Calculated properties

We ran DD-r2SCAN on vanadium at an interstitial site in diamond-cubic Ge in Fd-3m (in its lowest form at each charge) and found that its relaxation volume (charge +2, Fermi level at the valence band top) is 14.4 Å³, its relaxation volume (charge +2, Fermi level at the conduction band bottom) is 29.9 Å³, its slope of the formation energy with tensile biaxial strain in the (001) plane (charge +2, Fermi level at the valence band top) is -87 meV/% and its slope of the formation energy with tensile strain under uniaxial stress along [110] (charge +2, Fermi level at the valence band top) is -43 meV/%.

When Os substituting for Ga in CuAu-I ordered InGaAs2 in P-4m2 (an ordered alloy, in its lowest form at each charge) is calculated with DFT-HSE06 (remark: not checked against measurements), the relaxation volume (charge +1, Fermi level at the valence band top) is -2.4 Å³, the relaxation volume (charge +1, Fermi level at the conduction band bottom) is 14.2 Å³, the slope of the formation energy with tensile biaxial strain in the (001) plane (charge +1, Fermi level at the valence band top) is -19 meV/% and the slope of the formation energy with tensile strain under uniaxial stress along [100] of the tetragonal cell (charge +1, Fermi level at the valence band top) is -9 meV/%.